First-principles data

Task: estimate the r²SCAN+D3(BJ) result for AuGaSSe in Cm (-1% biaxial strain parallel to (001)) (remark: doubtful).
Answer: mean density of states in a window of roughly ±0.2 eV centred on E<sub>F</sub> 0.087 states/eV per atom

Q: What does DFT-PBE give for RuNiAl<sub>4</sub> in I4/mmm (-1.5% biaxial strain parallel to (001))?
A: The computed band gap E<sub>g</sub> is 0.0 eV.

Task: estimate the PET-OMat-S (machine-learned potential) result for In3AlN4 in Cm (remark: without LO-TO splitting).
Answer: maximum zone-center phonon frequency (no LO-TO splitting) 616 cm-1

Q: What does SevenNet-0 (machine-learned potential) give for ordered SnS<sub>1.25</sub>Se<sub>0.75</sub> in Cm (-1.6% biaxial strain parallel to (001))?
A: The cell volume per atom is 25 A^3/atom.

Q: What does DFT-PBEsol give for Ga2NAs in P3m1?
A: The E<sub>f</sub> is -0.1 eV/atom.

Q: What does PBE0@PBE give for In<sub>2</sub>GaAlO<sub>6</sub> in P-6m2 (+3.6% biaxial strain parallel to (0001))?
A: The computed direct band gap is 4.209 eV.

Task: estimate the PBE+D3 result for In3Sr in P63/mmc.
Answer: mean density of states in a window of roughly ±0.2 eV centred on E<sub>F</sub> 0.607 states/eV per atom

Task: estimate the vdW-DF-C09 result for orthorhombic FeB<sub>4</sub>.
Answer: mean density of states in a window of roughly ±0.2 eV centred on E<sub>F</sub> 0.315 states/eV per atom

Task: estimate the DFT-PBEsol result for a 2D form of SnCuO<sub>2</sub>.
Answer: lattice parameter a 3.789 Å, mean nearest-neighbor separation 2.002 Å, vertical distance between the top and bottom atoms 1.525 Å, smallest first-neighbour distance of oxygen 1.926 Å and longest O–neighbour distance in the first coordination sphere 1.926 Å

Task: estimate the TPSS result for Hf<sub>2</sub>TaNi<sub>2</sub>Si<sub>3</sub> in Cm (under biaxial strain of -2.4% in the (001) plane, other dimensions fixed).
Answer: mean density of states in a window of roughly ±0.4 eV centred on E<sub>F</sub> 0.411 states/eV per atom

Q: What does DFT-PBEsol give for a sheet of CrI3 (+3% biaxial strain in its plane)?
A: The highest spin moment of any atom is 2.957 Bohr magnetons, the E<sub>strain</sub> is 8.715 meV per atom and the mean in-plane stress (σ<sub>xx</sub> + σ<sub>yy</sub>)/2 (negative in compression) is 0.904 N/m.

Task: estimate the PET-MAD-S 1.6 (machine-learned potential) result for YGaSc<sub>2</sub>B<sub>2</sub>N<sub>6</sub> in C2 (pressure: 2 GPa).
Answer: cell volume per atom 12 A^3/atom

Q: What does PBE+D3(BJ) give for TaSe<sub>2</sub> in P6<sub>3</sub>/mmc (at the lattice parameters of TaS<sub>2</sub>)?
A: The lowest optical phonon frequency at Γ (imaginary shown as negative) is 43.01 cm-1.

Q: What does SevenNet-l3i5 (machine-learned potential) give for Sr<sub>2</sub>TaSnO<sub>6</sub> in C2/m?
A: The E<sub>f</sub> is -2.6 eV/atom.

Task: estimate the DFT-PBEsol result for Pb<sub>2</sub>HfSnO<sub>6</sub> in P4/mmm (remark: doubtful).
Answer: reciprocal of the direction-averaged inverse hole effective mass 1.681 m₀

Task: estimate the DFT-PBE result for RhCo in R-3m.
Answer: mean density of states in a window of roughly ±0.2 eV centred on E<sub>F</sub> 1.488 states/eV per atom, average electron speed at the Fermi level 3.465 10⁵ m/s, spin polarization P close to the Fermi level -30.75 % and highest spin moment of any atom 1.868 Bohr magnetons

Task: estimate the SevenNet-l3i5 (machine-learned potential) result for PdCoOS in R3m.
Answer: elastic stiffness c44 15.10 GPa, Poisson's ratio (Voigt–Reuss–Hill average) 0.392, polycrystalline longitudinal sound velocity 5.268 km/s, speed of sound (shear waves, polycrystal) 2.222 km/s and θ<sub>D</sub> from elastic constants 316.2 K

Q: What does HSE06@PBE give for HfZrO4 in Pc (-1% biaxial strain in the (001) plane)?
A: The computed direct band gap is 6.246 eV.

Q: What does DFT (LDA) give for vacancy-ordered double perovskite Cs<sub>2</sub>SnCl<sub>6</sub> (+1.6% [001] uniaxial strain)?
A: The electron band mass is 0.43 m₀.

Task: estimate the DFT-PBE result for Ti<sub>4</sub>VCN<sub>4</sub> in R3m (-0.5% [0001] uniaxial strain).
Answer: mean density of states in a window of roughly ±0.2 eV centred on E<sub>F</sub> 0.464 states/eV per atom, E<sub>strain</sub> 0.354 meV per atom and σ<sub>uniaxial</sub> (tensile > 0) -2.116 GPa

Q: What does DFT-PBEsol give for HfTi2VO8 in P2 (-0.8% biaxial strain in the (010) plane)?
A: The highest spin moment of any atom is 0.697 Bohr magnetons, the E<sub>strain</sub> is 1.528 meV per atom and the mean in-plane normal stress in the tension-positive convention is -2.862 GPa.

Experimentally, unstrained TiN (cubic (fcc), Fm-3m) has a density of 5.4 g/cm³.
Task: estimate the DFT-PBE result for rock-salt TiN in Fm-3m (+2% biaxial strain in the (001) plane).
Answer: density 5.183 g/cm^3, mean nearest-neighbor separation 2.109 Å, smallest first-neighbour distance of nitrogen 2.109 Å, longest N–neighbour distance in the first coordination sphere 2.168 Å and out-of-plane strain ε<sub>⊥</sub> for the (001) orientation -0.795 %

Task: estimate the SevenNet-0 (machine-learned potential) result for Fe<sub>2</sub>Co<sub>3</sub>Ni<sub>3</sub> in R-3m (remark: without LO-TO splitting).
Answer: maximum zone-center phonon frequency (no LO-TO splitting) 264 cm-1

Q: What does PET-OMat-S (machine-learned potential) give for ordered Sn<sub>0.25</sub>Ge<sub>0.75</sub>Te in R-3m (+1.6% biaxial strain parallel to (10-10))?
A: The E<sub>strain</sub> is 3.434 meV per atom and the mean in-plane normal stress in the tension-positive convention is 1.157 GPa.

Task: estimate the SevenNet-l3i5 (machine-learned potential) result for CuZnO<sub>2</sub> in Pmc2<sub>1</sub> (remark: without LO-TO splitting).
Answer: maximum zone-center phonon frequency (no LO-TO splitting) 455 cm-1

Q: What does DFT-PBE give for a 2D form of NbSe<sub>2</sub>?
A: The mean density of states in a window of roughly ±0.2 eV centred on E<sub>F</sub> is 0.908 states/eV per atom and the mean in-plane stiffness (2D Young's modulus) is 77.68 N/m.

Q: What does DFT-HSE06 give for WCrS<sub>2</sub>Se<sub>2</sub> in P3m1 (-2% biaxial strain parallel to (0001))?
A: The computed direct band gap is 1.168 eV.

In experiments on unstrained SiO2 (α-quartz, P3121), the electronic permittivity is 2.4.
Q: What does DFT-PBE give for alpha-quartz SiO<sub>2</sub> in P3<sub>2</sub>21 (-1% biaxial strain parallel to (0001))?
A: The lowest optical phonon frequency at Γ (imaginary shown as negative) is 116.3 cm-1 and the average electronic part of the relative permittivity is 2.442.

Q: What does PBE0@PBE give for Cd<sub>6</sub>Hg<sub>2</sub>MgZnTe<sub>10</sub> in Pm (+2% biaxial strain parallel to (001))?
A: The computed direct band gap is 1.472 eV.

Q: What does PBE+D3(BJ) give for In<sub>4</sub>Te<sub>2</sub>SeS in P3m1 (+1% uniaxial deformation along [11-20], cell otherwise fixed)?
A: The mean nearest-neighbor separation is 2.718 Å, the smallest first-neighbour distance of tellurium is 2.813 Å and the longest Te–neighbour distance in the first coordination sphere is 2.819 Å.

Task: estimate the PBE+U result for Gd2Pt3Ga10 in P4/mbm.
Answer: magnetic moment per atom 0.0 μB/atom

Q: What does MACE-MPA-0 (machine-learned potential) give for TlLi2CuO2 in I4mm?
A: The lowest optical phonon frequency at Γ (imaginary shown as negative) is 12.88 cm-1.